1. Ti2 W1 (space group I4/mmm, #139), (110)-oriented surface, 9.0 Å thick layer: DFT-HSE06 (remark: doubtful: it includes the strain energy of another functional's geometry) surface energy 2.24 J/m2
2. Ag1 Bi1 In1 (space group F-43m, #216), (110)-oriented surface, 7.2 Å thick layer: HSE03 (remark: doubtful: it includes the strain energy of another functional's geometry) surface energy 0.39 J/m2